First-principles data

amorphous gallium zinc oxide with an atomic Ga:Zn ratio of 5:1, Ga atom (bonded to 4 O; 3.05 Å from the defect) at interstitial H (charge -1; as H on metal; nearest metals Ga at 1.6 Å, Zn at 2.0 Å, Ga at 3.1 Å, Zn at 3.1 Å and Zn at 3.2 Å) / r2SCAN (remark: not checked against measurements; a learned potential made the glass; usually not the lowest form at this charge; includes a lasting rearrangement of the glass; without the cell's charged background, about 0.2 eV higher per unit of positive charge; with the core hole its sign may differ) / initial-state Ga 1s core-level shift (CLS) from the mean Ga binding energy in the defect-free film: -0.42 eV / initial-state chemical shift of the Ga 1s XPS binding energy from the same atom's defect-free value: -0.31 eV